DFT results

ZnO (P6_3mc), B4 phase, fixed isotropic pressure 8 GPa, shear plane (0001), shear direction [1-100], all other stresses relaxed, hydrostatic state as the reference for stress and strain
functional: r2SCAN
strain normal to the shear plane at 1.4% shear strain: 0.0 %
strain normal to the shear plane at 3.5% shear strain: 0.1 %
strain normal to the shear plane at 7% shear strain: 0.2 %
strain normal to the shear plane at 10.5% shear strain: 0.3 %
strain normal to the shear plane at 14% shear strain: 0.5 %
strain normal to the shear plane at 17.5% shear strain: 0.6 %

Ni3Al (Pm-3m), AuCu₃-type structure, shear strain on (111) in [-1-12], with all other stresses allowed to relax
functional: PBEsol
strain normal to the shear plane at 1.4% shear strain: 0.0 %
strain normal to the shear plane at 3.5% shear strain: 0.1 %
strain normal to the shear plane at 7% shear strain: 0.2 %
strain normal to the shear plane at 10.5% shear strain: 0.6 %
strain normal to the shear plane at 14% shear strain: 1.2 %

CuBe (Pm-3m), in shear on (110) along [001], other stresses relaxed
functional: r2SCAN
strain normal to the shear plane at 1.4% shear strain: 0.0 %
strain normal to the shear plane at 3.5% shear strain: 0.2 %
strain normal to the shear plane at 7% shear strain: 0.9 %
strain normal to the shear plane at 10.5% shear strain: 2.0 %

Re (P6_3/mmc), (0001)[1-100] shear loading, all other σij = 0
functional: r2SCAN
remark: in r2SCAN the structure is unstable, or nearly so, even before it's strained
strain normal to the shear plane at 1.4% shear strain: 0.0 %
strain normal to the shear plane at 3.5% shear strain: 0.1 %
strain normal to the shear plane at 5.2% shear strain: 0.2 %
strain normal to the shear plane at 6.1% shear strain: 0.2 %
strain normal to the shear plane at 7% shear strain: 0.2 %
strain normal to the shear plane at 7.9% shear strain: 0.2 %